DFT results

Q: What does DFT (LDA) give for Al2 Pd1 (Fm-3m)?
A: The V/N is 16.6 Å3/atom.

Task: estimate the HSEsol+SOC result for 1T-silicon ditelluride.
Answer: V/N 27.3 Å3/atom

Q: What does hybrid DFT (HSE06) give for Cu1 Li1 (Pm-3m)?
A: The calculated band gap Eg is 0.00 eV.

Q: What does DFT (r2SCAN) give for I1 La1 O4 Sb2 (P4/mmm)?
A: The electron effective mass m* is 0.21 m0.